Computed values

Crystal & Space group & Theory & Result \\
\hline
ordered In1.5Al0.5O3 & No. 148 & HSE & calculated least direct gap 3.53 eV; calculated band gap with spin-orbit coupling 3.39 eV \\
In1 Te6 Y3 & No. 58 & r²SCAN & shear modulus 26 GPa; Young's modulus 66 GPa \\